PET-OMat-S (machine-learned potential) run on HfZrRu2Co8 in P-4m2 finished: mixing energy relative to ZrRuCo4 and HfRuCo4 in the F-43m structure = -0.214 meV atom⁻¹